First-principles data

According to BLYP, a neutral Y$_\text{La}$ center (site 3 of 3) in La$_{7}$YCo$_{3}$ [#143] (33-atom simulation cell) has an electronic density of states near the Fermi level (within about 0.4 eV) of 1.195 states/eV per atom.